DFT results

Crystal, Space group, Theory, Result
CuF, I41/amd, r2SCAN shifted to the HSE06 gap, theoretical absorption onset energy minus bandgap 0.32 eV; lowest photon energy with direct absorption coefficient α_dir ≥ 10 μm⁻¹ 3.22 eV; coefficient of direct absorption for 589 nm light 0.00 per μm; photovoltaic efficiency limit of a 0.5 μm film from direct optical transitions 5.4 %
YMgCo, Cmcm, r2SCAN, plasma frequency 3.05 eV; rms band velocity at the Fermi level 4.36 ×10⁵ m/s; figure of merit ρ0λ 25.0 ×10⁻¹⁶ Ω m²; smallest intraband plasma frequency 2.46 eV; plasma frequency along the direction where it is highest 3.55 eV; ρ0λ along the best axis 19.2 ×10⁻¹⁶ Ω m²
Pu(BF4)3, P63/m, r2SCAN, Pu local moment 4.52 μ_B
Li3Ni4SbO8, C2/m, r2SCAN+U, mean atomic volume 9.4 A^3/atom